Calculated properties

Formula; Space group; System; Functional; Remark; Surface energy γ [J/m2]
intermetallic SrMgNiGa(11-20) surface; R3m; 4.2 Å film; HSE12s; doubtful: it includes the strain energy of another functional's geometry; 0.78
TlMnCl3 (thallium manganese chloride); Pnma; (010) surface plane, 5.6 Å film; DFT (r2SCAN); -; 0.26
Eu2 O2 S1(10-11) surface; P-3m1; 8.9 Å film; HISS; doubtful: it includes the strain energy of another functional's geometry; 1.74
intermetallic TaNb2W3(110) surface; P4/mmm; 9.1 Å film; optPBE-vdW; doubtful: it includes the strain energy of another functional's geometry; 2.82
intermetallic TiW2(001) surface; I4/mmm; 4.7 Å film; r2SCAN+SOC; -; 4.25
Cd1 N2 Si1(010) surface; Pna21; 10.0 Å film; SCAN+rVV10; doubtful: it includes the strain energy of another functional's geometry; 2.11
ScGe3; Cmcm; (001) surface, 9.5 Å film; DFT (PBEsol); -; 1.21
Zr3FeN (zirconium iron nitride); Cmcm; (110) surface plane, 12.5 Å film; hybrid DFT (HSE06); doubtful: it includes the strain energy of another functional's geometry; 2.22
CrB-type YGe(100) surface; -; 4.2 Å film; optPBE-vdW; doubtful: it includes the strain energy of another functional's geometry; 1.51
InSnSe3 (indium tin selenide); P-1; (001) surface plane, 21.6 Å film; DFT (LDA); doubtful: it includes the strain energy of another functional's geometry; 0.49
Hf2GaC (hafnium gallium carbide); R-3m; (11-20) surface plane, 4.9 Å film; hybrid DFT (HSE06); doubtful: it includes the strain energy of another functional's geometry; 2.58
BaIrAlO6 (barium iridium aluminum oxide); P312; (11-20) surface plane, 7.6 Å film; HSEsol; doubtful: it includes the strain energy of another functional's geometry; 0.71
intermetallic Ti6MoCo5(010) surface; Cmmm; 18.8 Å film; MACE-MPA-0 (machine-learned potential); -; 2.07
MgInBr3 (magnesium indium bromide); Pnma; (010) surface plane, 5.9 Å film; PET-OMAD-S (machine-learned potential); -; 0.22
TiW3N4 (titanium tungsten nitride); Imm2; (100) surface plane, 4.3 Å film; DFT (r2SCAN); -; 2.81
ThNiSi (thorium nickel silicide); I41md; (110) surface plane, 5.7 Å film; hybrid DFT (HSE06); doubtful: it includes the strain energy of another functional's geometry; 1.63
LuCo2Ge2 (lutetium cobalt germanide); I4/mmm; (100) surface plane, 7.7 Å film; HISS; doubtful: it includes the strain energy of another functional's geometry; 2.27
MgTe (magnesium telluride); Pmmn; (010) surface plane, 7.0 Å film; DFT (r2SCAN); -; 0.30
intermetallic V4Pd5(001) surface; I4/mmm; 7.4 Å film; DFT (PBEsol); -; 2.21
intermetallic Ni3Sn(100) surface; I4/mmm; 5.6 Å film; PET-OMat-S (machine-learned potential); -; 1.65
intermetallic BaSr8Ca4(100) surface; I4/m; 22.1 Å film; SevenNet-l3i5 (machine-learned potential); -; 0.18
intermetallic MgIr4(110) surface; I4/m; 8.6 Å film; DFT (LDA); doubtful: it includes the strain energy of another functional's geometry; 3.99
intermetallic YNiAl3(010) surface; Pnma; 8.0 Å film; MACE-MPA-0 (machine-learned potential); -; 1.36
intermetallic Ti2Ag(100) surface; I4/mmm; 7.3 Å film; DFT (r2SCAN); -; 2.05
Ga2Al2PSb3; Cm; (010) surface, 6.3 Å film; PET-MAD-S 1.6 (machine-learned potential); -; 0.65
intermetallic VW3Cr4(110) surface; P4/mmm; 6.3 Å film; hybrid DFT (HSE06); doubtful: it includes the strain energy of another functional's geometry; 3.86
intermetallic Sc2IrPt(110) surface; P4/mmm; 6.8 Å film; DFT (LDA); doubtful: it includes the strain energy of another functional's geometry; 1.90
LaCo2P2 (lanthanum cobalt phosphide); P4/nmm; (100) surface plane, 6.0 Å film; PET-OMat-S (machine-learned potential); -; 1.11
Cd2HgO3 (cadmium mercury oxide); Imm2; (010) surface plane, 21.7 Å film; DFT (r2SCAN); -; 0.87
ThCr2Si2-type RbCo2Se2(101) surface; I4/mmm; 11.0 Å film; r2SCAN+rVV10; -; 0.60
intermetallic Ti2PtNi2(100) surface; P4/mbm; 6.7 Å film; HISS; doubtful: it includes the strain energy of another functional's geometry; 2.54
InAlPSb; Cc; (010) surface, 12.7 Å film; PBEsol+D3(BJ); doubtful: it includes the strain energy of another functional's geometry; 0.91